At the WC level, Sr2BrCl2I [No. 187] (remark: doubtful: it includes the strain energy of another functional's geometry) shows an energy of mixing from Sr2Br3I and Sr2Cl3I in the P-6m2 structure of 1.428 meV/atom.